Simulation summary

PBEsol gives ZrTaSi [I4/mmm] a formation energy from the elements of -0.77 eV per atom.

HSEsol predicts that LaTaO4 [Pbca] has a formation energy from the elements of -3.42 eV per atom.

r2SCAN gives Sc8In7IrF48 [R-3] a formation energy from the elements of -3.45 eV per atom.

r2SCAN predicts that Nb16V15IO80 [Cm] has a formation energy from the elements of -2.64 eV per atom.